compound; space group; functional; DOS within ~0.4 eV of E_F [states/eV per atom]; Hill shear modulus [GPa]; Hill-averaged Young's modulus [GPa]; elastic stiffness constant C11 [GPa]; elastic stiffness constant C12 [GPa]; elastic stiffness constant C13 [GPa]
Pt7Cu5; P4mm; DFT-PBEsol; 1.000; 70.94; 193.3; 365.7; 160.0; 206.2